Calculated properties

compound  symmetry  method  result
La₄PdCu  No. 124  r2SCAN meta-GGA  mean Bader charge (La) 0.68 e; mean Bader charge (Pd) -1.45 e; mean Bader charge (Cu) -1.28 e
ThCu₂Sn₂  No. 129  r2SCAN meta-GGA  states at the Fermi level 0.22 per eV per atom
RbGaZrBr₆  No. 163  r2SCAN+rVV10  electrons per atom (filled shells, Rb 4p) 6.0; band centre from the valence band top (filled shells, Rb 4p) -10.02 eV; electrons per atom (filled shells, Ga 4s) 1.9; band centre from the valence band top (filled shells, Ga 4s) -2.72 eV; electrons per atom (filled shells, Ga 4p) 0.9; electrons per atom (filled shells, Zr 4d) 2.5
Sr₃ScTa₂O₉  No. 164  r2SCAN meta-GGA  elastic constant (C11) 298 GPa; elastic constant (C12) 107 GPa; elastic constant (C13) 126 GPa; elastic constant (C33) 282 GPa; elastic constant (C44) 112 GPa; elastic constant (C14) -24.9 GPa
Fr3Mn2I8  R-3m  r2SCAN meta-GGA  mean field temperature 162 K; Curie Weiss temperature 161 K
Al(SeH)Se  No. 6  r2SCAN+rVV10  nearest neighbours (H–Se) 1.52 Å; nearest neighbours (Al–Se) 2.36 Å
NiPt6Al2  Fmmm  r2SCAN meta-GGA  shear modulus 81.5 GPa; Young's modulus 219 GPa; Poisson ratio 0.34; density 16.6 g/cm³; hydrostatic bulk modulus 232 GPa; universal anisotropy index 0.57
SrCaMn2O6  Pmc21  r2SCAN+U  mean Bader basin volume (Sr) 14.3 Å³; mean Bader basin volume (Ca) 11.1 Å³; mean Bader basin volume (Mn) 6.5 Å³; mean Bader basin volume (O) 11.4 Å³
SrB₄S₇  No. 31  r2SCAN meta-GGA  electrons per atom (filled shells, B 2p) 2.3; electrons per atom (filled shells, S 3p) 4.4; band centre from the valence band top (filled shells, S 3p) -3.12 eV
TaCo₃Ga₂  No. 164  r2SCAN meta-GGA  plasma frequency 2.11 eV; rms Fermi velocity 3.10 ×10⁵ m/s; resistivity times mean free path 40.5 ×10⁻¹⁶ Ω m²; lowest plasma frequency 2.01 eV; highest plasma frequency 2.31 eV; resistivity times mean free path along best axis 39.7 ×10⁻¹⁶ Ω m²
Ca₆RhPd  No. 12  r2SCAN+rVV10  plasma frequency 2.68 eV; rms Fermi velocity 4.07 ×10⁵ m/s; resistivity times mean free path 30.2 ×10⁻¹⁶ Ω m²; lowest plasma frequency 2.34 eV; highest plasma frequency 3.04 eV; resistivity times mean free path along best axis 23.8 ×10⁻¹⁶ Ω m²
C₁₂H₁₄N₂O₃S₃  No. 2  r2SCAN+rVV10  volume 9.7 Å³/atom
Sr₂Cr₃As₂O₂  No. 139  r2SCAN meta-GGA  shear modulus 55.2 GPa; Young's modulus 133 GPa; Poisson ratio 0.21; density 5.57 g/cm³; hydrostatic bulk modulus 68.2 GPa; universal anisotropy index 0.84
Ti₂Rh₃Pt₃  No. 47  r2SCAN meta-GGA  absorption of a small sphere in water (400 to 700 nm) 6.2 μm²/μm³; absorption of a small sphere in water (700 to 1350 nm) 2.4 μm²/μm³
Fe3Pd2Pt  Cmmm  r2SCAN meta-GGA  states at the Fermi level 0.60 per eV per atom
Sc₈NiSn₂  No. 12  r2SCAN meta-GGA  nearest neighbours (Sc–Ni) 2.50 Å; nearest neighbours (Sc–Sn) 2.96 Å
Ba₂SrTcO₆  No. 14  r2SCAN meta-GGA  states at the Fermi level per eV per atom of its element (Ba 5d) 0.037; states at the Fermi level per eV per atom of its element (Sr 4d) 0.051; states at the Fermi level per eV per atom of its element (Tc 4d) 0.94; states at the Fermi level per eV per atom of its element (O 2p) 0.11
Tl₂U₃O₈(TeO₃)₂  No. 2  r2SCAN meta-GGA  mean Bader charge (Tl) 0.86 e; mean Bader charge (U) 3.05 e; mean Bader charge (Te) 2.40 e; mean Bader charge (O) -1.12 e
Hf3Cu2Zn4  C2/m  r2SCAN meta-GGA  formation energy -0.22 eV/atom
skutterudite TbRu₄P₁₂  -  r2SCAN meta-GGA  plasma frequency 1.61 eV; rms Fermi velocity 2.32 ×10⁵ m/s; resistivity times mean free path 51.9 ×10⁻¹⁶ Ω m²
TaRhSe₄  No. 31  r2SCAN+rVV10  electrons per atom (filled shells, Rh 4d) 7.9; band centre from the valence band top (filled shells, Rh 4d) -3.18 eV; electrons per atom (filled shells, Ta 5d) 3.7; electrons per atom (filled shells, Se 4p) 4.3; band centre from the valence band top (filled shells, Se 4p) -3.30 eV
Ba₂PuO₂(PO₄)₂  No. 12  r2SCAN meta-GGA  electron effective mass 8.10 m_e
Mg₃TaPt₄  No. 123  r2SCAN meta-GGA  shear modulus 76.5 GPa; Young's modulus 197 GPa; Poisson ratio 0.29; density 13.7 g/cm³; hydrostatic bulk modulus 155 GPa; universal anisotropy index 0.59
C₉H₆FeO₈  No. 2  r2SCAN+rVV10 shifted to the HSE06 gap  refractive index at 589 nm (at 40° from b) 1.72; refractive index at 589 nm (at 40° from c) 1.76; refractive index at 589 nm (at 53° from b) 1.85
C₉H₁₇NO₂  No. 2  r2SCAN + spin-orbit coupling  valence spin splitting 0.00 meV; valence spin splitting coefficient α 0.00 eV Å; conduction spin splitting 0.00 meV; conduction spin splitting coefficient α 0.00 eV Å
La₂MgNi₃Sn₄  No. 115  r2SCAN meta-GGA  elastic constant (C11) 147 GPa; elastic constant (C12) 42.3 GPa; elastic constant (C13) 70.0 GPa; elastic constant (C33) 121 GPa; elastic constant (C44) 42.9 GPa; elastic constant (C66) 42.3 GPa
CuIrTaO6  Pc  r2SCAN+U  largest spin moment within a sphere 0.71 μB; best other order less best altermagnet -6.6 meV per magnetic atom
RaMg₂As₂  No. 164  r2SCAN+rVV10  distance to the next valence band 0.00 eV
AgBi₂SnSe₄  No. 10  r2SCAN+rVV10  interband ε2 (0.5 eV) 39; interband ε2 (0.75 eV) 16; interband ε2 (1 eV) 11; interband ε2 (1.25 eV) 14; interband ε2 (1.5 eV) 22; interband ε2 (2 eV) 31
Mg2Au8Ga  Immm  r2SCAN meta-GGA  interband ε2 (3 eV) 7.3; interband ε2 (5 eV) 4.2
BaPt₂BiAs  No. 11  r2SCAN meta-GGA  interband ε2 (3 eV) 9.0; interband ε2 (5 eV) 7.8
Y₂W₂C₃  No. 12  r2SCAN meta-GGA  mean Bader charge (Y) 1.73 e; mean Bader charge (W) 0.98 e; mean Bader charge (C) -1.81 e